PBE+U run on orthorhombic CoAuO₃ (space group No. 63) finished: net moment = 0.0 μB/atom
DFT-r2SCAN run on monoclinic Cr₂CaGeO₆ (space group No. 9) finished: net moment = 0.6 μB/atom
DFT-r2SCAN run on tetragonal NdOI (space group No. 129), at 4 GPa finished: net moment = 1.0 μB/atom
RPBE run on MnZn3 (space group P63/mmc) finished: net moment = 0.8 μB/atom
DFT-PBE run on cubic Ni₂Ta₄B (space group No. 227) finished: net moment = 0.0 μB/atom
PBE+D3(BJ) run on monoclinic CrI₂ (space group No. 4) finished: net moment = 0.0 μB/atom
DFT-r2SCAN run on rhombohedral Fe₂BiScO₆ (space group No. 146) finished: net moment = 0.0 μB/atom
DFT-r2SCAN run on spinel Cr₂NiO₄ (space group No. 227), +1.5% biaxial strain in the (001) plane finished: net moment = 0.6 μB/atom; vs experimental value: unstrained Cr2NiO4 (spinel, Fd-3m): saturation moment per atom 0.0471 μB